First-principles data

AgPtB [P-3m1], -3% uniaxial strain along [11-20], other dimensions held
functional: r²SCAN
remark: doubtful: the cells may differ in a second way, such as a distortion that only some of them made, so their differences needn't come from the stated change
D(E) averaged from about 0.4 eV below to about 0.4 eV above E_F: 0.351 states/eV per atom

Zr4Co3NiSi4 [Pm]
functional: vdW-DF-cx
D(E) averaged from about 0.4 eV below to about 0.4 eV above E_F: 0.698 states/eV per atom

Y3GaSe2 [Immm]
functional: r²SCAN
D(E) averaged from about 0.4 eV below to about 0.4 eV above E_F: 0.241 states/eV per atom

Nb4Ni3PtSi8 [I-42m]
functional: r²SCAN
D(E) averaged from about 0.4 eV below to about 0.4 eV above E_F: 0.531 states/eV per atom

Sn3Ge7Si2 [Cm], +2% biaxial strain in the (010) plane
functional: r²SCAN
D(E) averaged from about 0.4 eV below to about 0.4 eV above E_F: 0.131 states/eV per atom
strain-induced change in total energy: 8.980 meV per atom
average in-plane normal stress (+ tensile, − compressive): 2.727 GPa

Na2VS2F [C2/m], at 4 GPa
functional: PBEsol
D(E) averaged from about 0.4 eV below to about 0.4 eV above E_F: 0.387 states/eV per atom
largest local spin magnetic moment μ_spin: 1.003 Bohr magnetons

ordered La2Ni3AuSi0.5Ge3.5 [I-42m]
functional: r²SCAN
D(E) averaged from about 0.4 eV below to about 0.4 eV above E_F: 0.530 states/eV per atom

TaNb2MoC4 [P1], P1 order
functional: r²SCAN
remark: doubtful: the cells may differ in a second way, such as a distortion that only some of them made, so their differences needn't come from the stated change
D(E) averaged from about 0.4 eV below to about 0.4 eV above E_F: 0.283 states/eV per atom
energy per atom referenced to the C2/m atomic arrangement: -7.867 meV per atom

C10H6As4O4 [Fmmm], -2.4% biaxial strain in the (001) plane
functional: r2SCAN+D3(BJ)
D(E) averaged from about 0.4 eV below to about 0.4 eV above E_F: 0.059 states/eV per atom

Pt2B [P4/mmm]
functional: PBEsol
D(E) averaged from about 0.4 eV below to about 0.4 eV above E_F: 0.286 states/eV per atom
G_VRH: 86.98 GPa
Hill-averaged Young's modulus: 236.6 GPa
max. Γ phonon freq. (computed cell): 300.1 cm⁻¹
Poisson's ratio (Voigt–Reuss–Hill average): 0.360

La4IrO7 [C2/m], at 6 GPa
functional: vdW-DF-cx
D(E) averaged from about 0.4 eV below to about 0.4 eV above E_F: 0.243 states/eV per atom

ordered Ta2.5Nb0.5S4 [Pm], at 3 GPa
functional: PBEsol
D(E) averaged from about 0.4 eV below to about 0.4 eV above E_F: 0.357 states/eV per atom